r2SCAN run on Sc6In2N in Fm-3m finished: DOS within ~0.4 eV of EF = 0.893 states/eV per atom
SCAN+rVV10 run on Zr₂N₂Te in P3̄m1, V_N×, cell size N_atoms = 30 finished: DOS within ~0.4 eV of EF = 0.191 states/eV per atom
HISS run on SrHf3As4 in P63/mmc, neutral As vacancy (next to 6 Hf), 48-atom cell finished: DOS within ~0.4 eV of EF = 0.266 states/eV per atom
MS0 run on NbTa₃TiC₅ in Cm finished: DOS within ~0.4 eV of EF = 0.284 states/eV per atom